DFT results

LaLu₂Ni₄Zn₂ [C2/m, No. 12] by r²SCAN -> mean bond length between the Lu site and its 13 nearest neighbours 3.047 angstrom